First-principles data

compound, space group, case, theory, volume per atom [Å3/atom]
AgCu3Ni2Sn2, "Pmm2, #25", -0.75% [100] uniaxial strain, PET-OMat-S (machine-learned potential), 15